Simulation summary

Formula	Space group	Functional	Result
AgSrSeF	#129	r2SCAN	main component V_zz of the EFG tensor at Ag -1.76 ×10²¹ V/m²; EFG asymmetry (Ag) 0.00; main component V_zz of the EFG tensor at Sr 2.85 ×10²¹ V/m²; EFG asymmetry (Sr) 0.00; size of the Sr NMR quadrupolar coupling C_Q 21.0 MHz; frequency of the uppermost Sr NQR line 3.51 MHz
Ra2YMoO6	Immm	r2SCAN+U	main component V_zz of the EFG tensor at Ra -6.50 ×10²¹ V/m²; EFG asymmetry (Ra) 0.33; main component V_zz of the EFG tensor at Y -1.67 ×10²¹ V/m²; EFG asymmetry (Y) 0.49; main component V_zz of the EFG tensor at Mo 13.7 ×10²¹ V/m²; EFG asymmetry (Mo) 0.46
GaRuSc2C	#123	r2SCAN	main component V_zz of the EFG tensor at C -2.26 ×10²¹ V/m²; EFG asymmetry (C) 0.00
Mo2PaAcO8	#82	r2SCAN+U	main component V_zz of the EFG tensor at Ac -10.3 ×10²¹ V/m²; EFG asymmetry (Ac) 0.00
Y4AsS3	#139	r2SCAN	main component V_zz of the EFG tensor at As -0.26 ×10²¹ V/m²; EFG asymmetry (As) 0.00; size of the As NMR quadrupolar coupling C_Q 1.95 MHz; frequency of the uppermost As NQR line 0.973 MHz
TaPd2Se3	P21/m	r2SCAN+rVV10	main component V_zz of the EFG tensor at Ta 5.95 ×10²¹ V/m²; EFG asymmetry (Ta) 0.47; size of the Ta NMR quadrupolar coupling C_Q 456 MHz; frequency of the uppermost Ta NQR line 95.5 MHz
Sr3In2Sn4	C2/m	r2SCAN	main component V_zz of the EFG tensor at In 5.97 ×10²¹ V/m²; EFG asymmetry (In) 0.31; size of the In NMR quadrupolar coupling C_Q 111 MHz; frequency of the uppermost In NQR line 18.4 MHz
Ru5FeTa2B2	#127	r2SCAN	main component V_zz of the EFG tensor at B 0.22 ×10²¹ V/m²; EFG asymmetry (B) 0.89; size of the B NMR quadrupolar coupling C_Q 0.219 MHz; frequency of the uppermost B NQR line 0.123 MHz
ZnCo2Fe	#123	r2SCAN	main component V_zz of the EFG tensor at Zn 1.44 ×10²¹ V/m²; EFG asymmetry (Zn) 0.00; size of the Zn NMR quadrupolar coupling C_Q 4.26 MHz; frequency of the uppermost Zn NQR line 1.28 MHz
Sn3Ga4MgBa2	#115	r2SCAN	main component V_zz of the EFG tensor at Ba 2.03 ×10²¹ V/m²; EFG asymmetry (Ba) 0.32; size of the Ba NMR quadrupolar coupling C_Q 11.6 MHz; frequency of the uppermost Ba NQR line 5.90 MHz; main component V_zz of the EFG tensor at Mg -0.76 ×10²¹ V/m²; EFG asymmetry (Mg) 0.00
La5CoSi2	Pbam	r2SCAN	main component V_zz of the EFG tensor at Co 13.6 ×10²¹ V/m²; EFG asymmetry (Co) 0.10; size of the Co NMR quadrupolar coupling C_Q 138 MHz; frequency of the uppermost Co NQR line 29.6 MHz; main component V_zz of the EFG tensor at Si 1.21 ×10²¹ V/m²; EFG asymmetry (Si) 0.70
Be2SrNa2F8	#166	r2SCAN	main component V_zz of the EFG tensor at Na -0.85 ×10²¹ V/m²; EFG asymmetry (Na) 0.00; size of the Na NMR quadrupolar coupling C_Q 2.14 MHz; frequency of the uppermost Na NQR line 1.07 MHz; main component V_zz of the EFG tensor at Sr -12.1 ×10²¹ V/m²; EFG asymmetry (Sr) 0.00
V2Ni9Rh	P4/mmm	r2SCAN	main component V_zz of the EFG tensor at V -0.28 ×10²¹ V/m²; EFG asymmetry (V) 0.09; size of the V NMR quadrupolar coupling C_Q 0.350 MHz; frequency of the uppermost V NQR line 0.075 MHz; main component V_zz of the EFG tensor at Rh -3.21 ×10²¹ V/m²; EFG asymmetry (Rh) 0.07
ScRh2Zn	P4/mmm	r2SCAN	main component V_zz of the EFG tensor at Sc -0.03 ×10²¹ V/m²; main component V_zz of the EFG tensor at Zn -0.54 ×10²¹ V/m²; EFG asymmetry (Zn) 0.00; size of the Zn NMR quadrupolar coupling C_Q 1.58 MHz; frequency of the uppermost Zn NQR line 0.475 MHz
InRhTb4	#216	r2SCAN	main component V_zz of the EFG tensor at Rh 10.6 ×10²¹ V/m²; EFG asymmetry (Rh) 0.00; main component V_zz of the EFG tensor at In 10.2 ×10²¹ V/m²; EFG asymmetry (In) 0.00; size of the In NMR quadrupolar coupling C_Q 190 MHz; frequency of the uppermost In NQR line 31.6 MHz
PuHCl5	C2/c	r2SCAN+rVV10	main component V_zz of the EFG tensor at H 0.57 ×10²¹ V/m²; EFG asymmetry (H) 0.11; size of the H NMR quadrupolar coupling C_Q 0.039 MHz; frequency of the uppermost H NQR line 0.030 MHz